Computed values

GFN1-xTB (tight binding) predicts that a nanosheet of MoWS₄ (+3% in-plane biaxial strain) has a calculated band gap of 1.11 eV.